First-principles data

When ScIrSb [Pnma] is calculated with r²SCAN, the wavelength (dip in reflectance) is 620 nm and the reflectance (dip in reflectance) is 40 %.

When the Zr-Ni-Ir-Zn compound Zr3NiIr2Zn3 [No. 189] is calculated with r²SCAN, the wavelength (dip in reflectance) is 670 nm and the reflectance (dip in reflectance) is 51 %.

When C2HO2Br3 [No. 15] is calculated with r2SCAN+rVV10, the electron effective mass is 3.60 m_e.

We ran r2SCAN+U on CrSnF4 [C2/c] and found that its electrons per atom (filled shells, F 2p) is 5.6 and its band centre from the valence band top (filled shells, F 2p) is -5.91 eV.